Simulation summary

- Sr2SbBr (R-3m, rhombohedral): M05-2X calculated largest energy gap near the Fermi level 3.552 eV, calculated energy gap between occupied and unoccupied states 3.552 eV
- GeBi2Te4 (R-3m, rhombohedral), Ca substitutional on Bi, site fraction 1/8: HSE06 calculated largest energy gap near the Fermi level 1.107 eV, calculated energy gap between occupied and unoccupied states 0.000 eV; vs measured: undoped GeBi2Te4 (R-3m): band gap = 0.18 eV
- Rb4PbBr6 (R-3c, rhombohedral), In substitutional on Pb, site fraction 1/4: PBE0 calculated largest energy gap near the Fermi level 2.086 eV, calculated energy gap between occupied and unoccupied states 1.673 eV, net spin magnetization integrated over the cell 1 Bohr magnetons, largest local magnetic moment (spin contribution) 0.406 Bohr magnetons
- MgCdZn2Se4 (I-42m, tetragonal): GW (G₀W₀@PBEsol) calculated largest energy gap near the Fermi level 2.065 eV, calculated energy gap between occupied and unoccupied states 2.065 eV